Calculated properties

- ordered Rb<sub>0.25</sub>K<sub>0.5</sub>Na<sub>0.25</sub>Br in P2/m: PET-MAD-S 1.6 (machine-learned potential) lowest q = 0 optical phonon frequency ν<sub>opt</sub> (minus sign if imaginary) 39.90 cm^-1
- Ba<sub>4</sub>N<sub>2</sub>HI in R-3m: vdW-DF3-opt2 formation energy from the elements -0.98 eV atom⁻¹
- SrCdCu$_4$O$_6$ in Pmm2, No. 25: MACE-MPA-0 (machine-learned potential) (remark: without LO-TO splitting) highest phonon wavenumber at q = 0 (without LO–TO splitting) 549 cm^-1
- AgY<sub>2</sub>P<sub>2</sub>O in C2/m: AM05 (remark: doubtful: it includes the strain energy of another functional's geometry) formation energy from the elements -1.73 eV atom⁻¹
- C16 Zr<sub>2</sub>Rh: PET-OMAD-S (machine-learned potential) (remark: without LO-TO splitting) highest phonon wavenumber at q = 0 (without LO–TO splitting) 201 cm^-1
- AlAuS<sub>2</sub> in C2/c: GGA-PBEsol lowest q = 0 optical phonon frequency ν<sub>opt</sub> (minus sign if imaginary) 54.66 cm^-1
- In<sub>4</sub>Pd<sub>3</sub>Ir in P4/mmm: GGA-PBEsol density of electronic states g(E) within roughly 0.2 eV on either side of the Fermi level 0.311 states/eV per atom
- VCu<sub>2</sub>S<sub>4</sub> in P-42m, +2.4% equibiaxial strain in (001), other strain components zero: optB88-vdW density of electronic states g(E) within roughly 0.2 eV on either side of the Fermi level 0.820 states/eV per atom, E<sub>strain</sub> 7.778 meV/atom, average of the two in-plane principal stresses (tension taken as positive) 2.271 GPa
- LaCsO<sub>2</sub> in P6<sub>3</sub>/mmc: r²SCAN formation energy from the elements -2.86 eV atom⁻¹
- Rb4TeHI in I4mm: r²SCAN formation energy from the elements -1.12 eV atom⁻¹
- TiTaNb6 in Amm2: r²SCAN electron-phonon mass enhancement parameter λ 1.515, electronic mean free path at room temperature 1.625 nm
- VNbTaN<sub>3</sub> in Cm: GGA-PBEsol (remark: without LO-TO splitting) highest phonon wavenumber at q = 0 (without LO–TO splitting) 677 cm^-1